Calculated properties

Crystal & Symmetry & Method & Result \\
\hline
trigonal C1 Dy2 F2 & P$\bar{3}$m1, trigonal & DFT-PBEsol & DOS within ~0.2 eV of E$_F$ 2.384 states/eV per atom; near-E$_F$ spin polarization -99.87 %; maximum local spin moment 4.781 μ_B \\
orthorhombic Si1 V1 & Cmmm, orthorhombic & rSCAN & DOS within ~0.2 eV of E$_F$ 0.633 states/eV per atom; Fermi-surface average of v$_F$ 4.960 10⁵ m/s \\
trigonal C2 Mo3 N2 Nb1 & P3m1, trigonal & DFT (LDA) & DOS within ~0.2 eV of E$_F$ 0.339 states/eV per atom \\
trigonal Cd3 Se1 Te2 & P$\bar{3}$m1, trigonal & DFT-PBE & DOS within ~0.2 eV of E$_F$ 0.332 states/eV per atom \\